DFT results

At the DFT-LDA level, a neutral Ir interstitial in Ti2Ir2Au (No. 127) (supercell of 30 atoms) shows a density of states within about 0.4 eV of the Fermi level of 0.590 states/eV per atom.
At the DFT (PBEsol) level, FrCdP (No. 129) shows a volume of 30.0 Å³/atom.
According to r2SCAN meta-GGA, the (311) surface of L12 CrPt3 (Pm-3m) (3.5 Å film) (remark: doubtful: it includes the strain energy of another functional's geometry) has a surface energy of 2.09 J/m2.
According to vdW-DF3-opt1, Sn substituting for In in Cu2InBi2Se2O4 (I4/mmm) (1 in 4) has a density of states within about 0.4 eV of the Fermi level of 0.242 states/eV per atom.
According to vdW-DF3-opt2, the (110) surface of Ta5VMo4 (P4/mmm) (9.0 Å film) has a work function of 4.84 eV.
According to r²SCAN+D3(BJ), TaMo2Se6 (No. 8) has a volume of 20.8 Å³/atom.
According to PBEsol+U, a substitutional Sr impurity at the Ca site in CaCu2O4 (No. 88) (on 1 of 4 sublattice sites) has a computed widest gap near the Fermi level of 0.766 eV and a computed gap between filled and empty levels of 0.766 eV.
According to DFT-LDA, a neutral Pt vacancy in Pt2B (Fddd) (24-atom cell, B-rich) (remark: doubtful: it includes the strain energy of another functional's geometry) has a formation energy of 1.75 eV.
According to HSE06 hybrid DFT, a substitutional Zn impurity at the Ga site (site 1 of 3) in Sr2Au3Ga4Sb (No. 21) (on 1 of 12 sublattice sites) has a density of states within about 0.4 eV of the Fermi level of 0.341 states/eV per atom.
At the HSE06 hybrid DFT level, BeAg2SnS4 (100) (No. 121) (thickness t = 10.5 Å) shows a surface energy of 0.70 J/m2.
According to r2SCAN meta-GGA, Be substituting for Ga in hexagonal GaTe (P63/mmc) (1 in 16) (remark: doubtful: it includes the strain energy of another functional's geometry) has a substitution energy of 0.80 eV.
According to WC, Sc4AgZn (No. 123) has a density of states within about 0.2 eV of the Fermi level of 1.651 states/eV per atom.
At the HSE06 hybrid DFT level, a neutral Bi interstitial in Ca2BiSbO6 (R3) (40-atom cell, from the pure elements) (remark: doubtful: it includes the strain energy of another functional's geometry) shows a formation energy of 5.45 eV.
According to DFT (PBEsol), CsHgInCl6 (No. 149) (remark: without LO-TO splitting) has a highest zone-center phonon frequency of 260 cm-1.
At the DFT (PBEsol) level, CuMoO4 (110) (No. 63) (thickness t = 14.4 Å) shows a computed band gap of 0.00 eV.
At the r2SCAN meta-GGA level, Y6Bi3TeSe2 (010) (No. 12) (thickness t = 19.2 Å) shows a density of states within about 0.2 eV of the Fermi level of 0.470 states/eV per atom.